DFT results

- CH3CH2CH2_ads on molybdenum (321): r²SCAN+rVV10//rev-vdW-DF2 (remark: the same calculation in rev-vdW-DF2 missed its lab check) formation energy (reference species: CH4(g), H2(g)) 0.71 eV
- an interstitial N2 molecule in amorphous InGaZnO4 (cooled at 270 K/ps), at a site beside a void where it rests at charge 0 as an N2 molecule, with N bonded to no metal, and N bonded to no metal, Fermi level at the conduction band minimum, against N2 gas: r²SCAN (remark: a learned potential made the glass; not checked against measurements; without dispersion; one site in one model) E^f (q = 0) 0.71 eV
- atomic Ru adsorbed on Ru(0001) precovered with 9.8 O per nm², 1.02 nm² cell: optB88-vdW//rev-vdW-DF2 (remark: the same calculation in rev-vdW-DF2 missed its lab check on clean surfaces; the layer rearranges into a higher form than its reference, and a lower one may exist) formation energy with solid elemental Ru as reference 1.94 eV, ΔΔE_ads vs. clean surface (positive = weaker binding) 0.68 eV
- BF2_ads on rhodium (111): optB88-vdW//rev-vdW-DF2 (remark: the same calculation in rev-vdW-DF2 missed its lab check) formation energy E_f with respect to gaseous HF, BH3 and H2 -3.60 eV